First-principles data

Q: What does TASK give for H_i in the interface region of HfO$_2$ on Ga-terminated GaAs(001) (2.5 Å into the GaAs from interface 2, the lower cation-terminated (001) face of GaAs against HfO2, bonded to 1 As at charge +1, bonded to 1 Ga at charge -1) (remark: one site in one model; its depth differs with its charge; the same calculation in HSE06 missed its lab check)?
A: The effective Hubbard correlation energy U of the defect at charge 0 is -0.43 eV.

Q: What does HSE06 (relaxed in HSE06) give for interstitial O in amorphous Ga-Zn oxide (Ga:Zn = 1:2) (at a site where it rests at charge 0 as a peroxide ion, with O bonded to Zn at 1.96 Å, Ga at 1.98 Å, and O bonded to Ga at 1.89 Å, Zn at 2.08 Å) (remark: a learned potential made the glass; not checked against measurements, and a related check on crystals missed; one site in one model)?
A: The effective two-electron correlation energy (U_eff) is 0.07 eV.